First-principles data

Q: What does r²SCAN+U+rVV10 give for wolframite-type MoMnO4 (space group P2/c, no. 13)?
A: The elastic shear modulus is 47 GPa and the Young's modulus is 126 GPa.

Q: What does DFT (r2SCAN) give for the (01-11) surface of Fe5Si (space group P-3m1, no. 164)?
A: The surface energy γ is 2.42 J/m2.